First-principles data

MgTiO₃ (001) in P1̄, 10.1 Å film by PBEsol+U => ionization potential (IP) 6.84 eV
AgAlSe2 in P3m1, (11-20) surface, 7.4 Å film by HSEsol => ionization potential (IP) 6.46 eV
Ca₂MgO₃ (001) in Immm, 14.6 Å film by HSEsol => ionization potential (IP) 4.16 eV
ThOHCl in R3̄m, sheet, 1 layer by HISS => ionization potential (IP) 9.33 eV
ordered Sn₀.₅Ge₀.₅Sb₂Te₄, sheet by DFT (r2SCAN) => ionization potential (IP) 4.82 eV
wolframite-type GaTaO₄ (010), 16.7 Å film by r²SCAN+rVV10 => ionization potential (IP) 7.94 eV
Cu₂GeS₃ (100) in Imm2, 5.6 Å film by DFT (r2SCAN) => ionization potential (IP) 5.17 eV
BaCrO₄ (001) in Cmcm, 11.9 Å film by DFT-PBEsol => ionization potential (IP) 6.91 eV